Computed values

Compound	Space group	Method	Remark	Result
C₃H₅AuFN	P2₁/m, #11	SevenNet-l3i5+D3(BJ) (machine-learned potential)	without LO-TO splitting	top optical phonon 3064 cm-1
IrNi<sub>4</sub>CuAl<sub>4</sub>	Cm, #8	PET-OMat-S (machine-learned potential)	-	shear modulus (Hill average) 55.48 GPa; Young's modulus (Hill average) 150.1 GPa; Poisson's ratio (Hill average) 0.353; longitudinal speed of sound in a polycrystal 5.496 km/s; transverse speed of sound in a polycrystal 2.622 km/s; elastic Debye temperature 380.2 K